First-principles data

| formula | system | method | remark | result |
|---|---|---|---|---|
| amorphous Al2O3 surface with an OH density of 7.2 nm⁻² | reaction O-H* + APTES → O-Si(OEt)2(C3H8N)* + EtOH (APTES = (3-aminopropyl)triethoxysilane), 1.11 nm² periodic slab, gas held at 10 Pa | transition-state theory on ωB97M-V//r2SCAN+rVV10 | r2SCAN+rVV10 missed its lab check on sticking probabilities; crowded by its periodic images; one patch of a glass that a learned potential made; the slab has a lower form | Arrhenius activation energy for reaction from the adsorbed state (250 °C) 1.29 eV; log10 of the forward rate constant from the adsorbed state (s⁻¹) at 250 °C -0.5; log10 of the rate constant of the reverse reaction in s⁻¹ at 250 °C -4.2; log10 of the fraction of impinging molecules that react at 250 °C -0.3 |
| model native oxide of W: a-WO3, 4.1 OH nm⁻² | reaction O-H* + MoOF4 → O-MoOF3* + HF, 1.46 nm² periodic slab, gas held at 10 Pa | transition-state theory on ωB97M-V//r2SCAN+rVV10 | r2SCAN+rVV10 missed its lab check on sticking probabilities; an unconfirmed saddle; one patch of a glass that a learned potential made; with estimated vibrations | Arrhenius activation energy for reaction from the adsorbed state (250 °C) 0.51 eV; log10 of the forward rate constant from the adsorbed state (s⁻¹) at 250 °C 8.3; log10 of the rate constant of the reverse reaction in s⁻¹ at 250 °C 12.9; log10 of the fraction of impinging molecules that react at 250 °C -0.5 |
| amorphous Si3N4 with 4.3 NH2 and 4.3 NH per nm² | reaction RuO4 → RuO4* (in which the surface's Si-N bond parts), 1.16 nm² cell, gas at 10 Pa | transition-state theory on rev-vdW-DF2//r2SCAN+rVV10 | this method missed its lab check on sticking probabilities; an electron probably moves on adsorption; an unconfirmed saddle; its edge-sharing tetrahedra may be unusually reactive; its electronic state is in doubt; one patch of a glass that a learned potential made; the slab has a lower form; with estimated vibrations | Arrhenius activation energy for reaction from the adsorbed state (250 °C) 1.05 eV; log10 of the forward rate constant from the adsorbed state (s⁻¹) at 250 °C 3.6 |
| Si(100)-(2×1), with one H on each dimer atom | reaction pyridine → C5H5N* (in which the surface's Si-Si bond parts), 1.18 nm² cell, gas at 10 Pa | transition-state theory on r2SCAN+rVV10 | this method missed its lab check on sticking probabilities | Arrhenius activation energy for reaction from the adsorbed state (250 °C) 0.91 eV; log₁₀ of the Arrhenius prefactor for the surface reaction starting from the adsorbed state, in s⁻¹, at 250 °C 11.5; log10 of the forward rate constant from the adsorbed state (s⁻¹) at 250 °C 2.8; log10 of the rate constant of the reverse reaction in s⁻¹ at 250 °C 6.3; log10 of the forward rate per site in s⁻¹ at 250 °C, ignoring the reverse reaction -6.7 |
| amorphous HfO2 surface with an OH density of 6.7 nm⁻² | reaction [C2H5S]* + HfCp(NMe2)3 → NMe2* + [C2H5S]Hf(C5H5)(NMe2)2 (HfCp(NMe2)3 = (cyclopentadienyl)tris(dimethylamido)hafnium) at a full inhibitor layer of ethanethiol (bound by EtSH + OH* → C2H5S* + H2O; 3.3 per nm²), less one molecule per cell,, 1.19 nm² periodic slab, gas held at 10 Pa | transition-state theory on HSE06-D3(BJ)//r2SCAN+rVV10 | not checked against measurements; a lower path may exist; from a constrained structure, not a true saddle; one patch of a glass that a learned potential made; the products lie above the transition state; with estimated vibrations | Arrhenius activation energy for reaction from the adsorbed state (250 °C) 1.10 eV; log10 of the forward rate constant from the adsorbed state (s⁻¹) at 250 °C -2.5; log10 of the rate constant of the reverse reaction in s⁻¹ at 250 °C 5.4; log10 of the fraction of impinging molecules that react at 250 °C -8.6 |
| clean Mo(110) surface | reaction Ru(tmm)(CO)3 → Ru(tmm)(CO)2* + CO* (Ru(tmm)(CO)3 = tricarbonyl(trimethylenemethane)ruthenium) at a full inhibitor layer of trimethoxy(propyl)silane (bound by Si(nPr)(OMe)3 → SiC5H13O2* + CH2O* + ½ H2; 2.0 per nm²), less one molecule per cell,, 1.54 nm² periodic slab, gas held at 10 Pa | transition-state theory on r2SCAN+rVV10 | not checked against measurements; the inhibitors move aside, over an unknown barrier; with estimated vibrations | Arrhenius activation energy for reaction from the adsorbed state (250 °C) 0.76 eV; log₁₀ of the Arrhenius prefactor for the surface reaction starting from the adsorbed state, in s⁻¹, at 250 °C 13.1; log10 of the forward rate constant from the adsorbed state (s⁻¹) at 250 °C 5.7; log10 of the rate constant of the reverse reaction in s⁻¹ at 250 °C 12.7; log10 of the forward rate per site in s⁻¹ at 250 °C, ignoring the reverse reaction 4.2 |
| amorphous SiO2 surface with an OH density of 4.1 nm⁻² | reaction O-H* + Ru(EtCp)2 → O-Ru(EtCp)* + EtCpH (Ru(EtCp)2 = bis(ethylcyclopentadienyl)ruthenium) at a full inhibitor layer of trimethoxy(phenyl)silane (bound by SiPh(OMe)3 + H* → SiC8H11O2* + CH4O; 2.1 per nm²), 1.45 nm² periodic slab, gas held at 10 Pa | transition-state theory on rev-vdW-DF2//r2SCAN+rVV10 | not checked against measurements; one patch of a glass that a learned potential made; the slab has a lower form; with estimated vibrations | Arrhenius activation energy for reaction from the adsorbed state (250 °C) 2.92 eV; log10 of the forward rate constant from the adsorbed state (s⁻¹) at 250 °C -17.0; log10 of the rate constant of the reverse reaction in s⁻¹ at 250 °C 5.0; log10 of the fraction of impinging molecules that react at 250 °C -30.4 |
| clean Ru(0001) surface | reaction Hf(OtBu)4 → C16H35HfO4* + H* (by C-H scission; Hf(OtBu)4 = tetrakis(tert-butoxo)hafnium), 1.57 nm² periodic slab, gas held at 10 Pa | transition-state theory on rev-vdW-DF2//r2SCAN+rVV10 | this method missed its lab check on sticking probabilities; with estimated vibrations | Arrhenius activation energy for reaction from the adsorbed state (250 °C) 0.44 eV; log10 of the forward rate constant from the adsorbed state (s⁻¹) at 250 °C 9.0; log10 of the rate constant of the reverse reaction in s⁻¹ at 250 °C 5.8; log10 of the fraction of impinging molecules that react at 250 °C 0.0 |
| clean TiN(100) surface | reaction [C5H9O2]* + MoO2Cl2 → Cl* + [C5H9O2]MoO2Cl* at a full inhibitor layer of pivalic acid (bound by tBuCOOH → C5H9O2* + ½ H2; 3.9 per nm²), 1.78 nm² periodic slab, gas held at 10 Pa | transition-state theory on optB88-vdW//r2SCAN+rVV10 | not checked against measurements; from a constrained structure, not a true saddle; its electronic state is in doubt; the adsorbed precursor is ionized, so this holds only at about one per cell; the reference layer relaxed to a lower form; with estimated vibrations | Arrhenius activation energy for reaction from the adsorbed state (400 °C) 3.49 eV; log10 of the forward rate constant from the adsorbed state (s⁻¹) at 400 °C -15.6 |
| clean NiSi(010) (Pnma setting, b the shortest axis) | reaction MoOCl4 → MoOCl3* + Cl*, 1.13 nm² periodic slab, gas held at 10 Pa | transition-state theory on optB88-vdW//r2SCAN+rVV10 | r2SCAN+rVV10 missed its lab check on sticking probabilities; a structure isn't fully relaxed; the path was followed in a higher electronic state; the slab has a lower form | Arrhenius activation energy for reaction from the adsorbed state (250 °C) 0.08 eV; log10 of the forward rate constant from the adsorbed state (s⁻¹) at 250 °C 11.5; log10 of the rate constant of the reverse reaction in s⁻¹ at 250 °C 6.7; log10 of the forward rate per site in s⁻¹ at 250 °C, ignoring the reverse reaction 4.2 |
| clean W(110) surface | reaction [Cl]* + Hf(NMe2)4 → NMe2* + [Cl]Hf(NMe2)3 (Hf(NMe2)4 = tetrakis(dimethylamido)hafnium) at a full inhibitor layer of trichloro(propyl)silane (bound by Si(nPr)Cl3 → SiC3H7* + 3 Cl*; 1.3 per nm²), 1.48 nm² periodic slab, gas held at 10 Pa | transition-state theory on optB88-vdW//r2SCAN+rVV10 | not checked against measurements; from a constrained structure, not a true saddle; with estimated vibrations | Arrhenius activation energy for reaction from the adsorbed state (250 °C) 0.59 eV; log10 of the forward rate constant from the adsorbed state (s⁻¹) at 250 °C 7.4; log10 of the fraction of impinging molecules that react at 250 °C -1.7 |
| hydroxylated monoclinic ZrO2(-111), with 4.5 bridging OH per nm² | reaction O-H* + HfCpCl3 → O-HfCl3* + CpH (HfCpCl3 = trichloro(cyclopentadienyl)hafnium), 1.33 nm² cell, gas at 10 Pa | transition-state theory on optB88-vdW//r2SCAN+rVV10 | r2SCAN+rVV10 missed its lab check on sticking probabilities; a higher saddle may lie on the way; includes a rearrangement of the surface | Arrhenius activation energy for reaction from the adsorbed state (250 °C) 0.85 eV; log10 of the forward rate constant from the adsorbed state (s⁻¹) at 250 °C 5.3 |